Calculated properties

transition-state theory on optB88-vdW//r2SCAN+rVV10 predicts that the reaction Mo(cht)(CO)3 → Mo(cht)(CO)2* + CO* (Mo(cht)(CO)3 = tricarbonyl(cycloheptatriene)molybdenum) at a full inhibitor layer of aniline (bound by aniline → C6H6N* + ½ H2; 4.5 per nm²) on bare (100) face of TiN (1.78 nm² slab cell, gas phase at 10 Pa) (remark: not checked against measurements; from a constrained structure, not a true saddle; the inhibitors move aside, over an unknown barrier; with estimated vibrations) has a decadic logarithm of the rate coefficient in s⁻¹ for reaction out of the adsorbed state at 250 °C of -34.7.
transition-state theory on HSE06-D3(BJ)//r2SCAN+rVV10 predicts that HfCl4 adsorbed on aminated monoclinic HfO2(001), with 3.8 bridging NH2 and 3.8 bridging OH per nm² (1.06 nm² cell, gas at 10 Pa) (remark: not checked against measurements; the slab has a lower form) has a log₁₀ of the equilibrium fractional surface coverage of the undissociated molecule at 250 °C, reactions excluded of 0.0.
rev-vdW-DF2//r2SCAN+rVV10 predicts that the reaction O-H* + Mo(MeCp)(CO)2(NO) → O-Mo(CO)2(NO)* + MeCpH (Mo(MeCp)(CO)2(NO) = dicarbonyl(methylcyclopentadienyl)(nitrosyl)molybdenum) at a full inhibitor layer of bis(dimethylamino)dimethylsilane (bound by SiMe2(NMe2)2 + H* → SiC4H12N* + C2H7N; 2.1 per nm²) on a-SiO$_2$ with an OH site density of 4.1 sites/nm² (in-plane cell area 1.45 nm²) (remark: not checked against measurements; one patch of a glass that a learned potential made; the slab has a lower form) has a ΔE, separated reactants → adsorbed products of 0.26 eV and an overall reaction energy, separated reactants to separated products of 0.80 eV.
transition-state theory on optB88-vdW//r2SCAN+rVV10 predicts that MoO2Br2 adsorbed on bare tungsten(110) (1.13 nm² slab cell, gas phase at 10 Pa) (remark: not checked against measurements; a lower, reacted state exists) has a log₁₀ of the equilibrium fractional surface coverage of the undissociated molecule at 250 °C, reactions excluded of 0.0.
r2SCAN+rVV10 gives the reaction MoOCl4 → MoCl4* + O* on bare Ru(0001) (1.01 nm² cell) (remark: this method missed its lab check on barriers; a higher saddle may lie on the way; a lower path may exist) a TS energy relative to separated reactants of -4.70 eV and a largest barrier from any local minimum along the path of 0.18 eV.
r2SCAN+rVV10 gives tricarbonyl(trimethylenemethane)ruthenium adsorbed on a full inhibitor layer of isopropanol (bound by iPrOH → C3H7O* + ½ H2; 3.4 per nm²) on bare Cu(111) (1.48 nm² cell) a d$_{min}$(O_molecule–Cu_surface) of 3.18 angstrom, a z-position of the precursor Ru relative to the top heavy atom of the undisturbed layer of 2.8 angstrom and a total Bader charge of the adsorbed molecule of -0.03 e.